Computed values

Task: estimate the HSE06@PBE result for an atomically thin sheet of Re₃S₄Cl [P-1] (thickness 1 layer).
Answer: ionization potential 7.19 eV

Q: What does LDA give for the (11-20) surface of ordered AlAs₀.₅P₀.₅ [P3m1] (7.8 Å slab)?
A: The ionization potential is 5.83 eV.

Q: What does vdW-DF-cx give for the (100) surface of ordered Sn₀.₅Ge₀.₅O₂ [Cmmm] (9.8 Å slab)?
A: The ionization potential is 7.69 eV.

Task: estimate the PBEsol result for the (111) surface of antifluorite Li₂S (16.4 Å slab).
Answer: ionization potential 4.58 eV

Q: What does HSE06@PBE give for the (101) surface of Bi₂O₂Se [I4/mmm] (3.7 Å slab)?
A: The ionization potential is 5.62 eV.
Experiment gives Bi2O2Se (I4/mmm) an ionisation energy of 5.1 eV (n-type, valence band level).

Task: estimate the HSE06@PBE result for the (0001) surface of corundum-type Ga₂O₃ (13.5 Å slab).
Answer: ionization potential 8.23 eV

Task: estimate the PBEsol+D3 result for a sheet of Sb2SSeTe [R3m] (3 layers) (remark: doubtful).
Answer: ionization potential 4.59 eV

Task: estimate the PW91 result for a thin (11-20)-oriented layer of MgSe (around 8 angstroms thick, outermost selenium swapped out for sulfur).
Answer: ionization potential 6.48 eV